DFT results

MnSbSe2I (C2/m, monoclinic), magnetic moments reversed on every other (001) plane
functional: DFT (PBE)
crystal density: 5.517 g/cm³
mean NN distance: 2.696 Å

CaZnSeTe (R3m, rhombohedral)
functional: DFT (PBEsol)
crystal density: 4.119 g/cm³
mean NN distance: 2.588 Å
lattice parameter a: 4.423 Å
lattice constant c: 22.27 Å
average of the 4 shortest interatomic distances from the Ca site: 2.841 Å

BaBrI (P3m1, trigonal)
functional: rev-vdW-DF2
crystal density: 4.175 g/cm³
mean NN distance: 3.309 Å
lattice parameter a: 5.043 Å
lattice constant c: 6.214 Å
average of the 6 shortest interatomic distances from the Ba site: 3.353 Å
lab value: BaBrI (Pnma): density 5.2 g/cm³ (single crystal, Eu-doped)

TiSi3O8 (C2)
functional: DFT (PBEsol)
crystal density: 2.122 g/cm³
mean NN distance: 1.646 Å
b-axis length: 7.587 Å
angle β between the conventional lattice vectors a and c: 90.03 degrees
average of the 4 shortest interatomic distances from the Ti site: 1.803 Å

Zn2NiH4 (Cmmm)
functional: DFT (PBEsol)
crystal density: 5.910 g/cm³
mean NN distance: 1.682 Å
lattice parameter a: 5.358 Å
b-axis length: 6.407 Å
lattice constant c: 6.335 Å
average of the 8 shortest interatomic distances from the Zn site: 2.191 Å

HfGe5N8 (I-4, tetragonal)
functional: DFT (PBEsol)
crystal density: 6.494 g/cm³
mean NN distance: 1.857 Å
lattice parameter a: 6.956 Å
lattice constant c: 6.908 Å
average of the 4 shortest interatomic distances from the Hf site: 1.998 Å

GaP (P63/mmc, hexagonal)
functional: DFT (PBE)
crystal density: 4.818 g/cm³
mean NN distance: 2.590 Å
lattice parameter a: 3.618 Å
lattice constant c: 6.123 Å
min. NN distance for Ga: 2.590 Å
lab value: GaP (cubic -43m, F-43m): density 4130 kg/m³

WPO4 (I41/a)
functional: DFT (PBEsol)
crystal density: 8.213 g/cm³
mean NN distance: 1.676 Å
lattice parameter a: 4.754 Å
lattice constant c: 9.978 Å
average of the 8 shortest interatomic distances from the P site: 2.134 Å

Zr2SnC MAX phase
functional: DFT (r2SCAN)
crystal density: 7.187 g/cm³
mean NN distance: 2.512 Å
lattice parameter a: 3.379 Å
lattice constant c: 14.63 Å
average of the 12 shortest interatomic distances from the Sn site: 3.241 Å
lab value: density 7.16 g/cm³, a = 3.358, c = 14.57 Å (211 MAX phase)

RuCo2MnNi4 (P-4m2, tetragonal)
functional: DFT (PBEsol)
crystal density: 9.631 g/cm³
mean NN distance: 2.477 Å
lattice parameter a: 3.543 Å
lattice constant c: 6.988 Å
average of the 12 shortest interatomic distances from the Ru site: 2.494 Å

ZrSiO4 (P21212, orthorhombic)
functional: DFT (PBEsol)
crystal density: 5.066 g/cm³
mean NN distance: 1.816 Å
lattice parameter a: 4.503 Å
b-axis length: 4.932 Å
lattice constant c: 5.411 Å
average of the 6 shortest interatomic distances from the Zr site: 2.076 Å
lab value: ZrSiO4 (α, I41/amd): density 4.7 g/cm³

Cu3IBr2 (P-3m1, trigonal)
functional: DFT (PBE)
crystal density: 6.264 g/cm³
mean NN distance: 2.751 Å
lattice parameter a: 3.926 Å
lattice constant c: 9.480 Å
average of the 6 shortest interatomic distances from the Cu site: 2.763 Å

Zr3Sc (Pm-3m, cubic)
functional: DFT (PBE)
crystal density: 5.685 g/cm³
mean NN distance: 3.205 Å
lattice parameter a: 4.532 Å
average of the 12 shortest interatomic distances from the Sc site: 3.205 Å

Cs2BaV4O12 (P4/mmm, tetragonal)
functional: DFT (r2SCAN)
crystal density: 3.537 g/cm³
mean NN distance: 1.909 Å
lattice parameter a: 8.107 Å
lattice constant c: 5.706 Å
average of the 8 shortest interatomic distances from the Ba site: 2.745 Å

Ca2FeCoO6 (Fm-3m)
functional: DFT (LDA)
crystal density: 4.889 g/cm³
mean NN distance: 1.986 Å
lattice parameter a: 7.339 Å
average of the 12 shortest interatomic distances from the Ca site: 2.595 Å

Ga2AlSbAs2 (P3m1, trigonal)
functional: DFT (PBEsol)
crystal density: 4.913 g/cm³
mean NN distance: 2.482 Å
lattice parameter a: 4.114 Å
lattice constant c: 10.10 Å
average of the 4 shortest interatomic distances from the Sb site: 2.597 Å

WGe2SiO8 (P3, trigonal)
functional: DFT (PBEsol)
crystal density: 3.321 g/cm³
mean NN distance: 1.714 Å
lattice parameter a: 5.237 Å
lattice constant c: 10.22 Å
average of the 4 shortest interatomic distances from the W site: 1.791 Å

Sc4InYN6 (Cm, monoclinic)
functional: DFT (PBEsol)
crystal density: 5.413 g/cm³
mean NN distance: 2.239 Å
lattice parameter a: 10.72 Å
b-axis length: 3.239 Å
lattice constant c: 9.155 Å
angle β between the conventional lattice vectors a and c: 115.5 degrees

GeSi4C5 (P3m1, trigonal)
functional: DFT (PBE)
crystal density: 3.755 g/cm³
mean NN distance: 1.904 Å
lattice parameter a: 3.126 Å
lattice constant c: 12.80 Å
average of the 4 shortest interatomic distances from the Ge site: 1.957 Å

CrFeB8 (C2/m, monoclinic)
functional: DFT (PBEsol)
crystal density: 4.467 g/cm³
mean NN distance: 1.774 Å
lattice parameter a: 7.067 Å
b-axis length: 2.933 Å
lattice constant c: 7.052 Å
angle β between the conventional lattice vectors a and c: 98.75 degrees

Fe2CoMn (Imm2, orthorhombic)
functional: DFT (PBE)
remark: doubtful
crystal density: 9.081 g/cm³
mean NN distance: 2.415 Å
lattice parameter a: 2.461 Å
b-axis length: 7.821 Å
lattice constant c: 4.286 Å
average of the 12 shortest interatomic distances from the Mn site: 2.443 Å

InGaTe2 (C2/m, monoclinic)
functional: DFT (r2SCAN)
crystal density: 6.566 g/cm³
mean NN distance: 3.013 Å
lattice parameter a: 7.404 Å
b-axis length: 4.275 Å
lattice constant c: 7.451 Å
angle β between the conventional lattice vectors a and c: 109.4 degrees

Cd2Hg2S3Te (P3m1, trigonal)
functional: DFT (PBEsol)
crystal density: 6.476 g/cm³
mean NN distance: 2.564 Å
lattice parameter a: 4.253 Å
lattice constant c: 13.91 Å
average of the 4 shortest interatomic distances from the Hg site: 2.606 Å

Pt3Au (Pm-3m, cubic)
functional: DFT (PBE)
crystal density: 20.13 g/cm³
mean NN distance: 2.836 Å
lattice parameter a: 4.011 Å
average of the 12 shortest interatomic distances from the Pt site: 2.836 Å